With HSE06, we obtain for Sn4Ge4SeSTe6 (Pm) (-1% biaxial strain in the (001) plane) a computed direct band gap of 0.536 eV, a ΔE vs. the undeformed cell of 0.804 meV atom⁻¹ and a mean biaxial stress (tension positive) of -0.831 GPa.
With TASK, we obtain for ordered Si0.5Ge0.375Sn0.125 (Cmm2) a strong-absorption onset (α = 10 μm⁻¹) of 2.391 eV, a R at 589 nm of 36.54 %, a refractive index n (λ = 589 nm) of 4.047, a refractive index n (λ = 193 nm) of 1.195 and a k (193 nm) of 2.777.